Computed values

formula  symmetry  system  method  work function [eV]
KPbBi (11-20) surface  P6_3mc, hexagonal  9.3 Å film  r2SCAN meta-GGA  2.19
Ca3PtGa3Sn2 (10-10) surface  P-62m, hexagonal  12.5 Å film  v2-sregTM  3.33
ZrTiAg  -  film with its surfaces parallel to the (101) planes, about 10 Å thick  r2SCAN meta-GGA  3.78
TaPd3  -  film with its surfaces parallel to the (10-10) planes, about 14 Å thick ({10-10} on the underlying hexagonal axes), with Pt for the outermost Pd  HSE06 hybrid DFT  5.11
RuSn4 (110) surface  Ccce, orthorhombic  11.0 Å film  DFT (PBEsol)  4.35
δ-Pd2Al3 (11-20) surface  P-3m1, trigonal  8.4 Å film  HSE06 hybrid DFT  4.75
Ta3W2Mo3  Immm  (100) surface, 8.0 Å film  r2SCAN+SOC  4.04
Hf4ZrRh (110) surface  P4/mmm, tetragonal  4.5 Å film  r2SCAN meta-GGA  3.92